Calculated properties

Cu2O, doped with 10^18 cm⁻³ Na, grown at 600 °C with anion share 0.4 / HSE06 defect energies with PBEsol corrections (remark: an upper limit) / log10 of the compensating charge per cm³ 12
GaAs grown at 600 °C (anion share 0.5) with Be at a doping level of 10^15.5 cm⁻³ / our DFT code (r²SCAN) (remark: an upper limit) / log10 of the compensating charge per cm³ 12
BAs grown at 900 °C (anion share 0.5) with Be at a doping level of 10^19.1 cm⁻³ / HSE with 25% exact exchange (33% in cubic BN) (remark: an upper limit) / log10 of the compensating charge per cm³ 12
Cd-doped (10^16.4 cm⁻³) GaAs alloyed with 50% GaSb and grown at 550 °C with an anion share of 0.3 / VASP (PBEsol with hybrid band edges) (remark: an upper limit) / log10 of the compensating charge per cm³ 12
WS2 grown at 1100 °C (anion share 0.7) with Nb at a doping level of 10^20.64 cm⁻³ / VASP (PBEsol with hybrid band edges) (remark: an upper limit) / log10 of the compensating charge per cm³ 12
diamond (C) doped with boron to 10^20.1 cm⁻³ at a growth temperature of 1700 °C / VASP (PBEsol with hybrid band edges) (remark: an upper limit) / log10 of the compensating charge per cm³ 12
MoS2, doped with 10^19 cm⁻³ Nb, grown at 475 °C with anion share 0.1 / HSE06 defect energies with mass action (remark: an upper limit) / log10 of the compensating charge per cm³ 12
GaAs grown at 600 °C (anion share 0.5) with Mg at a doping level of 10^17.9 cm⁻³ / our DFT code (r²SCAN) (remark: an upper limit) / log10 of the compensating charge per cm³ 12
SnSe grown at 300 °C (anion share 1) with Tl at a doping level of 10^19.3 cm⁻³ / VASP (PBEsol) (remark: an upper limit) / log10 of the compensating charge per cm³ 12
CuGaO2, doped with 10^19.6 cm⁻³ Zn, grown at 600 °C with anion share 0.6 and copper share 1 / our DFT code (r²SCAN) (remark: an upper limit) / log10 of the compensating charge per cm³ 12
Ge grown at 700 °C and doped with Ga to 10^19.75 cm⁻³ / VASP (PBEsol with hybrid band edges) (remark: an upper limit) / log10 of the compensating charge per cm³ 12
Si grown at 700 °C and doped with B to 10^18.5 cm⁻³ / VASP (PBEsol) (remark: an upper limit) / log10 of the compensating charge per cm³ 12
GaAs with 32% AlAs, doped with 10^17.5 cm⁻³ Zn, grown at 425 °C with anion share 0 / VASP (PBEsol) (remark: an upper limit) / log10 of the compensating charge per cm³ 12
SiGe alloy (Ge fraction: 20%, dopant: Ga, doping level: 10^19.4/cm³, growth temperature: 650 °C) / HSE (25% exact exchange in Si, 33% in Ge) defect energies with mass action (remark: an upper limit) / log10 of the compensating charge per cm³ 12
WSe2 grown at 1100 °C (anion share 0.7) with Ta at a doping level of 10^20.7 cm⁻³ / VASP (PBEsol with hybrid band edges) (remark: an upper limit) / log10 of the compensating charge per cm³ 12